{"compound": "TiN(100) surface with one N atom 4.3 Å below it replaced by Pd", "method": "RPBE on rescaled rev-vdW-DF2 geometries", "remark": "the same calculation in rev-vdW-DF2 missed its lab check on pure metals", "substitution energy (Pd taken from solid Pd, N returned to gaseous NH3 minus 3/2 H2) [eV]": 5.45}
{"compound": "Al3Ti", "space_group": "I4/mmm", "system": "free-standing 1.37 nm thick (112) film, D022 structure, 6 atomic layers", "method": "RPBE on rescaled r2SCAN geometries", "remark": "functionals differ widely on its moments", "largest atomic magnetic moment [μB]": 0.00}
{"compound": "beta-Si3N4", "space_group": "P63/m", "system": "vanadium (V, which isn't a vacancy) on Si's site, charge -1, spin 1, about Cs symmetry, nucleus: V with 4 N at 1.88 to 1.94 Å, part of the defect and with the most spin", "method": "PBEsol on HSE06 geometries", "remark": "not checked against measurements", "quadrupole coupling eQVzz/h of ⁵¹V [MHz]": 2.38}
{"compound": "one substitutional hafnium atom on the molybdenum sublattice 0.1 Å beneath the Mo/Si-terminated (110) facet of tetragonal-phase MoSi2", "method": "rev-vdW-DF2", "height of Hf above the clean surface's top atoms [Å]": 0.26, "displacement of Hf from the lattice site [Å]": 0.36, "distance from Hf to the nearest Si [Å]": 2.71, "Bader charge of Hf [e]": 1.17, "largest displacement of a host atom [Å]": 0.10}
{"compound": "reaction Ir(hfac)(CO)2(g) + 4 CH3CH(CH3)OH(g) → Ir(s) + 4 CH3C(CH3)O(g) + 3/2 C2H2(g) + 4 CO(g) + 6 HF(g)", "system": "hfac: hexafluoroacetylacetonate", "method": "ωB97M-V with measured sublimation enthalpies", "remark": "this method missed its lab check", "reaction enthalpy at 298 K [eV]": 4.32}
{"compound": "hydroxylated α-cristobalite SiO2(101) with 4.9 single silanols per nm²", "system": "reaction O-Si(OEt)3* → O-SiH(OEt)2* + MeCH=O (β-hydride elimination; following O-H* + Si(OEt)4 → O-Si(OEt)3* + EtOH; the grafted Si is bonded to one O of the surface), slab model with a 1.63 nm² lateral cell", "method": "r2SCAN+rVV10", "Si-H distance at the transition state (a bond that the reaction forms) [Å]": 1.57, "C-H distance at the transition state (a bond that the reaction breaks) [Å]": 1.63, "Si-O distance at the transition state (a bond that the reaction breaks) [Å]": 2.01, "lower bound on the transition state's imaginary frequency [cm-1]": 432}
{"compound": "ordered Hf0.5Zr0.5O2", "space_group": "Pc", "system": "C(O)-Y(Zr) associate, polar orthorhombic phase, Hf and Zr in alternate (001) planes, charge +1, on the O site with 2 Zr at 2.04 to 2.16 Å and 1 Hf at 2.13 Å, atom: Hf with 6 O at 2.01 to 2.27 Å and 1 C at 2.11 Å, 2.1 Å from the defect", "method": "r²SCAN", "Bader charge of Hf (ground state) [e]": 2.44, "change in the Bader charge of Hf (from the perfect crystal) [e]": -0.22}
{"compound": "β-Ga2O3", "space_group": "C2/m", "system": "Hg(Ga) center, charge 0, spin 1/2, on the Ga site with 6 O at a mean 2.00 Å, about C1 symmetry, nucleus: Ga with 6 O at 1.92 to 2.10 Å, 3.19 Å from the atom with the most spin", "method": "DD-PBE0 on HSE06 geometries", "quadrupole coupling eQVzz/h of ⁶⁹Ga [MHz]": 14.2, "net spin on the atom (in its Voronoi cell) [electrons]": -0.003}
{"compound": "amorphous indium gallium zinc oxide with an atomic ratio of In:Ga:Zn = 5:1:6", "system": "O atom (bonded to 3 In and 1 Ga; to 3 In without the defect; 2.64 Å from the defect) at an O vacancy holding one H (charge -1; as H on metal; the missing O was bonded to 3 In and 1 Ga; nearest metals In at 2.2 Å, In at 2.6 Å, Ga at 2.7 Å, In at 2.8 Å and In at 3.3 Å)", "method": "r²SCAN", "remark": "such values missed their lab check; a learned potential made the glass; it may ionize in a larger cell; metals trap two of the electrons, and in HSE06 such forms are almost never as stable as charge +1", "quadrupole coupling C_Q of ¹⁷O [MHz]": 2.54, "field-gradient asymmetry η": 0.33}
{"compound": "CO adsorbed on bare Si(111), with adatoms and rest atoms (2×2)", "system": "coverage 0.65 per nm², intact", "method": "HSE06-D3//r2SCAN+rVV10", "remark": "the same calculation in r2SCAN+rVV10 missed its lab check; at best metastable, as a reacted form is lower in r2SCAN+rVV10", "adsorption energy (negative if bound) [eV]": -0.19}
{"compound": "a Si vacancy with added 3 H near the interface of pseudomorphic Si0.75Ge0.25 on Si(001)", "system": "3.4 Å into the Si from interface 1", "method": "HISS", "remark": "one site in one model; not checked against measurements", "binding energy (positive if bound) relative to 3 free H atoms (charge +1 before and after) [eV]": 9.59, "binding energy (positive if bound) relative to 3 free H atoms (charge -1 before and after) [eV]": 9.46, "binding energy (positive if bound) relative to 3 free H atoms (Fermi level at the VBM of Si0.75Ge0.25) [eV]": 9.61, "binding energy (positive if bound) relative to 3 free H atoms (Fermi level at the CBM of Si0.75Ge0.25) [eV]": 9.22}
{"compound": "wurtzite AlN", "space_group": "P63mc", "system": "Si on Al's site next to Zr on Al's site, charge +1, spin 1/2, about C1 symmetry, nucleus: Al with 4 N at 1.86 to 1.95 Å, 3.27 Å from the atom with the most spin", "method": "HSE06", "remark": "the isotropic part lacks core polarization", "principal ²⁷Al hyperfine value (smallest in size) [MHz]": 11.0, "principal ²⁷Al hyperfine value (middle in size) [MHz]": 11.8, "principal ²⁷Al hyperfine value (largest in size) [MHz]": 15.7}
{"compound": "defect complex V_O + 2 H near the heterointerface of an amorphous HfO2 film on amorphous SiO2", "system": "at a depth of 0.8 Å in amorphous SiO2 from interface 1", "method": "HISS", "remark": "one site in one model; not checked against measurements", "binding energy (positive if bound) relative to 2 free H atoms (charge +1 before and after) [eV]": 3.89, "binding energy (positive if bound) relative to 2 free H atoms (charge 0 before and after) [eV]": 4.11, "binding energy (positive if bound) relative to 2 free H atoms (Fermi level at mid-gap of amorphous HfO2) [eV]": 4.90, "binding energy (positive if bound) relative to 2 free H atoms (Fermi level at the CBM of amorphous HfO2) [eV]": 4.11}
{"compound": "Sb_6 on clean InP(110)", "system": "lowest-energy isomer identified, without surface reaction", "method": "r2SCAN+rVV10", "remark": "this method missed its lab check", "binding energy per atom against isolated adatoms (positive if bound) [eV]": 0.86, "energy to detach one atom as an isolated adatom [eV]": 1.44, "binding energy per atom against free atoms (positive if bound) [eV]": 2.89, "energy to split into adsorbed clusters of 4 and 2 atoms [eV]": 1.30, "energy to split into adsorbed clusters of 3 and 3 atoms [eV]": 1.85}
{"compound": "(0001) surface of α-Al2O3, hydroxylated with 15.3 bridging OH per nm²", "system": "reaction O-Al(OMe)2* + H2O → O-Al(OH)(OMe)* + MeOH (co-reactant's ligand exchange; following O-H* + Al(OMe)3 → O-Al(OMe)2* + MeOH; the grafted Al is bonded to one O and two OH of the surface), simulation box cross-sectional area: 1.37 nm2", "method": "r2SCAN+rVV10", "remark": "this method missed its lab check on barriers", "activation barrier (from the adsorbed state) [eV]": 0.39, "transition-state energy (relative to the separated reactants) [eV]": -0.37, "reverse barrier (from the adsorbed products) [eV]": 0.07, "overall barrier (largest rise from any state to a later one, desorption included) [eV]": 0.84}
{"compound": "gaseous IrCp(CO)(N2)", "system": "name: carbonyl(cyclopentadienyl)(dinitrogen)iridium", "method": "G0W0@ωB97X-D3(BJ)//ωB97X-D3(BJ)", "remark": "not checked against measurements", "binding energy of occupied level 1 (counted from the highest, with levels of like energy grouped) [eV]": 7.1, "binding energy of occupied level 2 (counted from the highest, with levels of like energy grouped) [eV]": 8.1, "binding energy of occupied level 3 (counted from the highest, with levels of like energy grouped) [eV]": 8.9, "binding energy of occupied level 4 (counted from the highest, with levels of like energy grouped) [eV]": 9.6, "binding energy of occupied level 5 (counted from the highest, with levels of like energy grouped) [eV]": 10.2, "binding energy of occupied level 6 (counted from the highest, with levels of like energy grouped) [eV]": 10.7}
{"compound": "alpha-GaN", "system": "Al(Ga)-Ca(Ga) associate, charge state -1", "method": "r²SCAN", "Bader charge of Ga (one atom 4.8 Å from the defect's centre) [e]": 1.61}
{"compound": "near-interfacial oxygen vacancy in the Al2SiO5/GaN(0001) system", "system": "3.3 Å into amorphous Al2SiO5 from interface 1 (Ga face, (0001), of GaN against Al2SiO5), site bonded to 2 Al + 1 Si", "method": "HISS", "remark": "one site in one model; includes a wider rearrangement of the stack; not converged with the cell's size; a lower structure may be missing; the same calculation in HSE06 missed its lab check", "effective correlation energy U (charge +1) [eV]": -2.83}
{"compound": "adsorbed NH3 on the rhodium (211) surface already bearing 1.7 methylcyclopentadienyl groups per square nanometer", "system": "slab area 1.78 × 10⁻¹⁴ cm² per cell", "method": "r2SCAN+rVV10//rev-vdW-DF2", "remark": "the same calculation in rev-vdW-DF2 missed its lab check on clean surfaces; the layer has a lower arrangement that the search missed; the slab's lower magnetic state isn't used", "adsorption energy (negative if bound) [eV]": -1.08}
{"compound": "the gas-phase protolysis Rh(C2H4)2Cp + CH3SH → Rh(C2H4)2(CH3S) + CpH", "method": "ωB97X-D3(BJ)", "reaction entropy at 298 K and 1 bar [J/(mol K)]": 8.0, "zero-point contribution to the reaction enthalpy [kJ/mol]": 0.5}
{"compound": "orthorhombic Hf0.5Zr0.5O2 between TiN(111) electrodes with 5.6 more O per nm²", "system": "F on O's site (3.8 Å into the orthorhombic Hf0.5Zr0.5O2 from the electrode's outer plane that the polarization points towards; nearest its centre are F at 0.0 Å, Hf at 2.1 Å and Zr at 2.2 Å) in a stack", "method": "PBEsol on r2SCAN geometries", "remark": "atoms' shifts narrowly missed their lab check; one small model of the interface; the oxide has a head-to-head domain wall", "initial-state O 1s binding-energy shift caused by the defect (mean over 2 atoms 2.7 Å from the defect's centre) [eV]": 0.08, "initial-state O 1s binding-energy shift caused by the defect (one atom 2.8 Å from the defect's centre) [eV]": 0.07, "initial-state Zr 3d binding-energy shift caused by the defect (one atom 3.0 Å from the defect's centre) [eV]": -0.04, "initial-state O 1s binding-energy shift caused by the defect (one atom 3.0 Å from the defect's centre) [eV]": 0.06, "initial-state O 1s binding-energy shift caused by the defect (mean over 2 atoms 3.3 Å from the defect's centre) [eV]": 0.09, "initial-state O 1s binding-energy shift caused by the defect (one atom 3.4 Å from the defect's centre) [eV]": 0.05}
{"compound": "Si2Cl6* dissociation to 2 SiCl3* on Mo3Si(110) (Si-terminated) with a preadsorbed PF3 coverage of 3.0 nm⁻²", "system": "slab area 1.35 × 10⁻¹⁴ cm² per cell", "method": "harmonic transition-state theory on r2SCAN+rVV10//rev-vdW-DF2", "remark": "the same calculation in rev-vdW-DF2 missed its lab check on clean surfaces' barriers; the layer rearranges into a higher form than its reference, and a lower one may exist; only an estimate, as no saddle converged; may be too fast, as any rise to the separated fragments isn't counted", "log10 of the forward rate constant in s⁻¹ (200 °C)": 2.2, "log10 of the forward rate constant in s⁻¹ (300 °C)": 4.0, "log10 of the forward rate constant in s⁻¹ (400 °C)": 5.2}
{"compound": "AuAl2 intermetallic", "space_group": "Fm-3m", "system": "Bi(Au) center, chemical potentials bounded by the elemental phases or spontaneous vacancy formation, competing compounds not considered", "method": "r²SCAN", "remark": "not checked against measurements", "solution energy (Au-rich, Bi from bulk Bi) [eV]": 2.65, "solution energy (Al-rich, Bi from bulk Bi) [eV]": 1.20}
{"compound": "bare anatase TiO2(101)", "system": "reaction TiCl4 → TiCl3* + Cl* (dissociative adsorption), simulation box cross-sectional area: 1.16 nm2", "method": "r2SCAN+rVV10", "remark": "this method missed its lab check on barriers", "activation barrier (from the adsorbed state) [eV]": 0.33, "transition-state energy (relative to the separated reactants) [eV]": -1.45, "reverse barrier [eV]": 0.25, "overall barrier (largest rise from any state to a later one) [eV]": 0.33}